Computed values

DFT (r2SCAN) gives Sc6AlAs2 [P-62m, No. 189] a R at λ = 450 nm of 34 %, a R at λ = 550 nm of 42 %, a R at λ = 633 nm of 52 % and a R at λ = 650 nm of 52 %.
DFT (r2SCAN) predicts that BaBi2Mo4O16 [C2/c] has a bandgap (r2SCAN, SOC not included) of 3.26 eV.
hybrid DFT (HSE06) gives CeAc3O6 [R-3] a maximum absolute site-projected moment within Ce spheres of 0.94 Bohr magnetons.
DFT (r2SCAN) gives Y2Sc2Sn2C [I4/mmm, No. 139] an Im ε_inter at ħω = 3 eV of 9.6 and an Im ε_inter at ħω = 5 eV of 7.8.
r2SCAN+rVV10 predicts that Ba2PtBiN [P4/mmm, No. 123] has an absorption cross section per particle volume (C_abs/V) for a small sphere immersed in water, 400 to 700 nm of 19 μm²/μm³ and an absorption cross section per particle volume (C_abs/V) for a small sphere immersed in water, 700 to 1350 nm of 3.6 μm²/μm³.
DFT (r2SCAN) gives ordered BaIn1.5Al2.5 [P-4m2, No. 115] a closest Al–Al contact distance of 2.74 Å, a distance between the nearest indium and aluminum atoms of 2.76 Å, a closest In–In contact distance of 2.89 Å and a distance between the nearest barium and indium atoms of 3.61 Å.
DFT (r2SCAN) gives YSc5 [Cm, No. 8] a Fermi-level DOS projected onto Y 4d orbitals (per eV per Y atom) of 0.73 and a Fermi-level DOS projected onto Sc 3d orbitals (per eV per Sc atom) of 0.77.
r2SCAN+rVV10 predicts that MgScInSe3 [Cmcm] has a hole effective mass along c of 0.64 m_e, a hole effective mass along the b axis of 1.4 m_e and a hole effective mass along the a axis of 1.8 m_e.
DFT (r2SCAN) gives MnRh4 [I4/m, No. 87] an atomic volume of 13.7 Å^3/atom.
DFT (r2SCAN) predicts that NiPt [Cm, No. 8] has a worst-axis resistivity scaling figure of merit ρ0 × λ of 13.8 ×10⁻¹⁶ Ω m² and a transport spin polarisation of 36 %.
DFT (r2SCAN) gives elpasolite Cs2NaLuF6 a Bader partial charge averaged over Cs sites of 0.91 e, a Bader partial charge averaged over Na sites of 0.91 e, a Bader partial charge averaged over Lu sites of 2.32 e and a Bader partial charge averaged over F sites of -0.84 e.
DFT (r2SCAN) predicts that Gd2Ni2Cu [Immm, No. 71] has a Bader volume averaged over Gd sites of 18.3 Å³, a Bader volume averaged over Ni sites of 17.8 Å³ and a Bader volume averaged over Cu sites of 17.7 Å³.